First-principles data

r2SCAN+U predicts that monoclinic copper ruthenium oxide Cu2Ru3O8 (C2/m, no. 12) has an E_above_hull of 117 meV per atom and a crystallographic density Dx of 6.51 g/cm3. Experiment gives Co3Pt (phase not stated) a saturation magnetisation of 1.382 T (chemically ordered). DFT-r2SCAN gives monoclinic Co-Pt compound Co3Pt (C2/m, no. 12) a magnetisation μ0M of 1.46 T and a P(EF) of -61 %. r2SCAN+U shifted to the HSE06 gap gives Bi2NiHfO6 (P21/c) an energy at which direct absorption first reaches 1 per micrometre of 3.98 eV, a calculated E_onset − Eg of 0.08 eV, an energy at which direct absorption first reaches 10 per micrometre of 4.29 eV, a linear absorption coefficient (direct transitions, 589 nm) of 0.00 per μm and a maximum theoretical PV efficiency for a 0.5-micrometer-thick absorber (direct absorption only) of 0.0 %. r2SCAN+rVV10 shifted to the HSE06 gap predicts that triclinic C6H5NO5S (P-1, no. 2) has a long-wavelength index of refraction of 1.73, an ε∞ of 2.98, a RI at 589 nm of 1.76, a double refraction at long wavelengths of 0.287, a birefringence at 589 nm of 0.317 and an Abbe number of 30. DFT-r2SCAN gives MgPdCuAl (F-43m) a mean atoms-in-molecules (AIM) charge on Mg of 1.60 e, a mean atoms-in-molecules (AIM) charge on Pd of -2.00 e, a mean atoms-in-molecules (AIM) charge on Cu of -0.90 e and a mean atoms-in-molecules (AIM) charge on Al of 1.30 e. r2SCAN+rVV10 gives trigonal Na2Pt(OH)6 (P-3, no. 147) a mean Bader basin volume V_Bader of Na of 8.0 Å^3, a mean Bader basin volume V_Bader of Pt of 12.7 Å^3, a mean Bader basin volume V_Bader of O of 15.0 Å^3 and a mean Bader basin volume V_Bader of H of 2.0 Å^3. r2SCAN+U gives monoclinic VH2P3O10 (P21/c, no. 14) a bulk modulus B of 33 GPa. DFT-r2SCAN predicts that triclinic RaSi7P10 (P1, no. 1) has a VB1–VB2 splitting of 0.28 eV. r2SCAN+U gives MgCrSiO5 (C2/c) an electron effective mass of 1.20 m_e. r2SCAN+rVV10 gives MnRuSb6 (C2/m) an electronic density of states at the Fermi level N(EF) of 0.035 per eV per atom. DFT-HSE06 gives K3CrH7 (Fmm2) a calculated smallest direct gap of 4.64 eV. r2SCAN+U predicts that ZnNiSnO4 (Imma) has an energy separation to the next valence band of the same spin of 0.25 eV. r2SCAN+rVV10 gives monoclinic sodium bismuth plutonium selenide Na3BiPu2Se6 (C2/m, no. 12) a magnitude of the spin contribution to the plutonium magnetic moment in the presence of SOC of 4.65 μ_B. DFT-r2SCAN gives tetragonal Hf-Rh-Ga compound HfRh4Ga3 (P4/mmm, no. 123) a 4p-projected electron count per Ga site in the occupied bands of 2.1 and a band center ε_4p − EF of occupied Ga states of -4.47 eV. DFT-r2SCAN predicts that LaRhIr2B2 (Cmmm) has an unscreened Drude plasma frequency ħω_p of 4.37 eV, a smallest eigenvalue of the unscreened plasma frequency tensor of 3.35 eV, a lowest bulk plasmon energy of 13.48 eV, a solar absorptance αs (opaque) of 46 %, a fraction of daylight transmitted by a 10-nm-thick film of 26 % and a width of the hyperbolic frequency range of 0.00 eV. DFT-r2SCAN gives Zr3VFe8 (R3m) a magnetisation μ0M of 0.89 T and a P(EF) of -25 %. DFT-r2SCAN predicts that the 155Gd Mössbauer spectrum of La7GdO12 (I212121) has an isomer shift δ at the Gd site referred to a source embedded in SmPd3 of 0.52 mm/s, a Gd quadrupole coupling constant of -4.01 mm/s, a Vzz(Gd) of -9.10 ×10²¹ V/m² and an asymmetry parameter of the electric field gradient at Gd of 0.12. DFT-r2SCAN predicts that K2PbTe3O12 (R-3m) has an electron effective mass of 0.36 m_e. DFT-r2SCAN gives monoclinic Y8C4Bi (C2/m, no. 12) a logarithmic derivative of the magnetic moment with respect to volume of 0.60 and a K of 68.7 GPa. DFT-r2SCAN predicts that tetragonal Ca-Hf-Pd compound CaHf2Pd9 (P4/mmm, no. 123) has a 5d-projected electron count per Hf site in the occupied bands of 2.7, a band center ε_5d − EF of occupied Hf states of -3.18 eV, a 4d-projected electron count per Pd site in the occupied bands of 9.4 and a band center ε_4d − EF of occupied Pd states of -2.83 eV. r2SCAN+rVV10 predicts that C9H10HoN3O9 (P-1) has a stiffness matrix element C11 of 54.3 GPa, a stiffness matrix element C12 of 29.3 GPa, a stiffness matrix element C13 of 28.9 GPa, a stiffness matrix element C22 of 37.4 GPa, a stiffness matrix element C23 of 25.7 GPa and a stiffness matrix element C33 of 55.3 GPa. DFT-HSE06 gives Cs5CaNi4F15 (P63/mmc) a calculated smallest direct gap of 6.33 eV. DFT-r2SCAN gives Sr2Bi2O2Se3 (C2/m) a me* (DOS) of 0.80 m_e, a Nc at 300 K of 1.8e+19 cm⁻³, an energy separation to the next conduction band of 0.71 eV, a hole effective mass mp* of 0.46 m_e, a m*_DOS,h of 0.61 m_e and an effective valence band density of states (300 K) of 1.2e+19 cm⁻³. r2SCAN+rVV10 predicts that C16H14BrNO2 (P21) has a VB1–VB2 splitting of 0.00 eV.